Computed values

Task: estimate the rev-vdW-DF2 result for Co4Cu5Si3 (P-43m) (remark: doubtful: it includes the strain energy of another functional's geometry).
Answer: energy of mixing ΔE_mix (reference states: CoSi2 and CoCu2, both in space group Fm-3m) -94.35 meV/atom